Simulation summary

| Compound | Space group | System | Method | Remark | Result |
|---|---|---|---|---|---|
| O3 on bare alpha-Al2O3(0001) | - | intact molecule, surface coverage 0.73 nm^-2 | ωB97M-V//r²SCAN+rVV10 | - | E_slab+ads − E_slab − E_ads,free -0.59 eV |
| a-In–Ga–Zn–O with cation ratio In:Ga:Zn = 10:1:1 | - | H atom (of a hydroxyl; nearest O at 0.971 and 2.51 Å; its O has In at 2.17 Å (which has 5 O), In at 2.20 Å (6 O), In at 2.31 Å (6 O)) at interstitial H (charge -1; as a hydroxyl; nearest metals In at 2.5 Å, In at 2.6 Å, In at 2.8 Å, In at 2.8 Å and Zn at 3.4 Å) | LAK on r²SCAN geometries | such values missed their lab check, which had only other elements; a learned potential made the glass; it may ionize in a larger cell; metals trap two of the electrons, and in HSE06 such forms are almost never as stable as charge +1 | quadrupolar coupling C_Q(²H) 0.286 MHz; asymmetry parameter η of the electric field gradient tensor 0.01 |
| MoP | P-6m2 | free-standing (10-10) nanofilm (thickness 0.84 nm), thickness: 6 atomic layers, non-equivalent faces, top termination: P, top-side adsorbate: H (ordered, 9.7 atoms/nm²), T = 300 K, J ∥ [0001] | RPBE on rescaled r²SCAN geometries | not checked against measurements | ballistic conductance per width G/W at -0.2 eV relative to the Fermi level 6.57 G₀/nm; ballistic conductance per width G/W at -0.1 eV relative to the Fermi level 7.99 G₀/nm; ballistic conductance per width G/W at +0.1 eV relative to the Fermi level 7.11 G₀/nm; ballistic conductance per width G/W at +0.2 eV relative to the Fermi level 5.83 G₀/nm |
| gas-phase reaction Si(CH3)3(OCH3) + cyclo[NHSiH2NHSiH2] → Si(CH3)3(NHSiH2NHSiH2OCH3) | - | second reactant: a molecular model of a silazane ring of two Si; surface modeled: silicon nitride | ωB97M-V//ωB97X-D3(BJ) | not checked against measurements; a structure keeps a stray imaginary mode | enthalpy of reaction at 298 K -106.1 kJ mol⁻¹; ΔG_rxn (100 °C, 1 bar) -47.2 kJ mol⁻¹; ΔG_rxn (200 °C, 1 bar) -30.1 kJ mol⁻¹; ΔG_rxn (300 °C, 1 bar) -12.9 kJ mol⁻¹; ΔG_rxn (400 °C, 1 bar) 4.3 kJ mol⁻¹ |
| bare (0001)-oriented ruthenium surface | - | ordered monolayer of the phosphonic acid C8H19O3P (R-PO(OH)2 → RPO3* + H2, R = octyl) | BEEF-vdW on rev-vdW-DF2 geometries | this kind of calculation missed its lab check | SAM packing density with the lowest energy per adsorbate (3.17 vs 3.97 vs 4.54) 3.97 molecules/nm² |
| interstitial H in amorphous InGaZnO4 of low density (5.24 g/cm³) | - | 168-atom sample no. 8 | r2SCAN | a learned potential made the glass; not checked against measurements | mean energy over all O sites relative to the most stable form found, charge +1 0.96 eV; spread (standard deviation) of the site energies over all O sites, charge state +1 0.37 eV |
| polar orthorhombic Hf0.5Zr0.5O2 (space group Pca2_1) with 3.12% of the cations replaced by Gd and 1.56% of the anions replaced by F | - | all stresses relaxed to zero, one SQS model Zr16Hf15GdO63F, homogeneous (not domain-wall) switching with polar and spacer layers swapped | r²SCAN+rVV10 | this method missed its lab check; another path to the same state is lower; real films switch at far lower fields | intrinsic coercive field from the maximum slope of the switching path, forward 16.2 MV/cm; intrinsic switching field from the maximum slope of the energy path, backward 14.0 MV/cm |
| GeH(NH2) + H⁺ + 2e⁻ channel in the electron ionization of gas-phase GeH2(NH2) | - | - | r²SCAN-D4//ωB97X-D3(BJ) | not checked against measurements | reaction threshold energy from thermochemistry at 0 K 15.44 eV |
| hydroxylated α-cristobalite SiO2(101) with 4.9 single silanols per nm² | - | reaction O-MoCl4* + NH3 → O-MoCl3(NH2)* + HCl (co-reactant's ligand exchange; following O-H* + MoCl5 → O-MoCl4* + HCl; the grafted Mo is bonded to one O of the surface), surface supercell of 1.63 nm² | RPBE//r²SCAN+rVV10 | r2SCAN+rVV10 missed its lab check on barriers | activation barrier relative to the adsorbed state 1.06 eV; ΔETS with reactants at infinite separation as reference 0.32 eV; ΔE‡_rev (adsorbed products) 0.04 eV; max(Ej − Ei) over all states i and later states j of the reaction path, including the desorbed state 1.14 eV |
| gas-phase dissociative ionization e⁻ + IrCp(CO) → Ir(CO)⁺ + Cp + 2 e⁻ | - | - | B2GP-PLYP-D3(BJ)//ωB97X-D3(BJ) | not checked against measurements; a ground state's spin is unsure | reaction threshold energy from thermochemistry at 0 K 12.00 eV |
| Ge_W point defect in suspended monolayer 2H-WS2 | - | - | rev-vdW-DF2 | such values missed their lab check | E(2-/1-) - E_VBM 1.86 eV; E_CBM - E(2-/1-) 0.00 eV; vacuum-aligned ε(-1/-2) -4.06 eV |
| fluorite-type CoSi2 | Fm-3m | O_i diffusion, path: the lowest for long-range travel | r2SCAN | not checked against measurements | migration barrier 1.16 eV; ΔVm (> 0 if the migration barrier rises under compression) 0.2 Å3; strain derivative of the migration barrier for biaxial strain in the (001) plane (tensile positive), minimum over orientations -19 meV/%; maximum ∂Em/∂ε_biax over orientations, (001) plane, tensile strain positive 33 meV/%; lower limit over orientations of the slope of hopping barrier versus tensile strain, uniaxial loading along [100] -22 meV/%; largest (most positive) strain coefficient of the migration energy among orientations, under uniaxial tension along [100] 10 meV/% |